{"compound": "wurtzite gallium(III) nitride", "system": "complex of a Li substitutional on Ga and an As substitutional on N, charge -2, atom: Li with 4 N at 2.00 to 2.59 Å, 1 As at 2.26 Å and 3 Ga at 2.73 Å, part of the defect", "method": "r2SCAN", "QTAIM atomic charge of Li in the ground state [e]": 0.82}